Compound  Symmetry  Case  Theory  K_0 [GPa]
MnRhTe  F-43m  -  DFT-r2SCAN  114
Pt7Pb  #225  -  GFN1-xTB (tight binding)  174
YW4Cu3O12  #204  keeping the YCr4Cu3O12 lattice  DFT-PBEsol  423
Rn  Fm-3m  started as fcc  r2SCAN+D3(BJ)  3
TiFeN  #129  -  SevenNet-l3i5 (machine-learned potential)  189
La4Y2Ge3Se3  C2/m  -  PET-OMat-S (machine-learned potential)  60
V2CrCo9  P4/mmm  -  MACE-MPA-0 (machine-learned potential)  217
ScBi2AlGaN5  #8  -  PET-OMat-S (machine-learned potential)  108